At the PBEsol+D3 level, Cu2CdGeTe2Se2 (Fmm2, no. 42) shows a density of states within about 0.4 eV of the Fermi energy of 0.154 states/eV per atom.
According to r2SCAN+SOC, SnPb5SiC (I-4, no. 82) has a density of states within about 0.4 eV of the Fermi energy of 0.199 states/eV per atom.
According to r2SCAN, Fe2CoGe (C2/m, no. 12) has a density of states within about 0.4 eV of the Fermi energy of 0.647 states/eV per atom, a spin polarization near the Fermi level of -46.19 % and a maximum spin magnetic moment on a single atom of 2.893 Bohr magnetons.
At the SCAN level, ordered Ba0.5Sr0.5MgSi (P4mm, no. 99) shows a density of states within about 0.4 eV of the Fermi energy of 0.100 states/eV per atom.
According to HSE06, TiNbWAl (I4/mmm, no. 139) has a density of states within about 0.4 eV of the Fermi energy of 0.416 states/eV per atom, a VRH shear modulus G of 59.37 GPa, a modulus of elasticity (Hill average) of 160.1 GPa, a maximum phonon frequency at Γ (simulation cell) of 344.2 1/cm, an enthalpy of mixing ΔH_mix from the P4/mmm end members Ti2WAl and Nb2WAl of -24.99 meV/atom and a Poisson's ratio (Voigt–Reuss–Hill average) of 0.348.
According to HISS+SOC, Ba6SrCa2Zn3 (Cmm2, no. 35) has a density of states within about 0.4 eV of the Fermi energy of 0.994 states/eV per atom and an enthalpy of mixing ΔH_mix from the P4mm end members Ba2SrZn and Ba2CaZn of 1.734 meV/atom.
When unstrained PtMn (P4/mmm) is measured, the ordered moment is 4.3 μB (for Mn, atomically ordered). According to rev-vdW-DF2, PtMn (P4/mmm, no. 123) (+1.6% strain applied along the [001] axis) (remark: doubtful: the run may have ended in a false, metastable or unconverged electronic or spin state) has a density of states within about 0.4 eV of the Fermi energy of 0.579 states/eV per atom and a maximum spin magnetic moment on a single atom of 3.595 Bohr magnetons.
At the HSE06 level, ScPdCu2Ni2 (Imm2, no. 44) shows a density of states within about 0.4 eV of the Fermi energy of 0.372 states/eV per atom, a maximum phonon frequency at Γ (simulation cell) of 350.4 1/cm and an enthalpy of mixing ΔH_mix from the F-43m end members ScPdNi4 and ScPdCu4 of -25.14 meV/atom.
At the LDA level, TiPtGe (P-6m2) shows a density of states within about 0.4 eV of the Fermi energy of 0.595 states/eV per atom.
According to PBEsol+SOC, TiAg2Au (Fmmm, no. 69) has a density of states within about 0.4 eV of the Fermi energy of 1.071 states/eV per atom, a maximum spin magnetic moment on a single atom of 0.561 Bohr magnetons and a largest absolute orbital contribution to an atom's magnetic moment of 0.033 Bohr magnetons.
According to HSE06, LaPtGa3 (Fmm2, no. 42) has a density of states within about 0.4 eV of the Fermi energy of 0.372 states/eV per atom.
At the r2SCAN level, ordered Ba0.25Sr0.75CdIn (Pm, no. 6) shows a density of states within about 0.4 eV of the Fermi energy of 0.487 states/eV per atom.
According to r2SCAN+SOC, ordered In0.5Ga0.5Sb (P4/nmm, no. 129) has a density of states within about 0.4 eV of the Fermi energy of 0.363 states/eV per atom.
At the PBEsol level, Al2CoRh3Ni2 (Fmmm, no. 69) shows a density of states within about 0.4 eV of the Fermi energy of 1.055 states/eV per atom, a spin polarization near the Fermi level of -25.46 %, a VRH shear modulus G of 92.92 GPa, a modulus of elasticity (Hill average) of 244.0 GPa, a maximum phonon frequency at Γ (simulation cell) of 381.3 1/cm and a maximum spin magnetic moment on a single atom of 1.300 Bohr magnetons.
According to r2SCAN, MgAl2B6 (R-3m) has a density of states within about 0.4 eV of the Fermi energy of 0.090 states/eV per atom, a VRH shear modulus G of 139.8 GPa, a modulus of elasticity (Hill average) of 336.6 GPa, a maximum phonon frequency at Γ (simulation cell) of 966.8 1/cm, an enthalpy of mixing ΔH_mix from the P6/mmm end members AlB2 and MgB2 of -41.84 meV/atom and a Poisson's ratio (Voigt–Reuss–Hill average) of 0.203.
According to PBEsol, YTi2Al9 (P-3m1, no. 164) has a density of states within about 0.4 eV of the Fermi energy of 0.474 states/eV per atom, a VRH shear modulus G of 68.10 GPa, a modulus of elasticity (Hill average) of 166.4 GPa, a maximum phonon frequency at Γ (simulation cell) of 360.1 1/cm, an enthalpy of mixing ΔH_mix from the Pm-3m end members YAl3 and TiAl3 of 23.41 meV/atom and a Poisson's ratio (Voigt–Reuss–Hill average) of 0.222.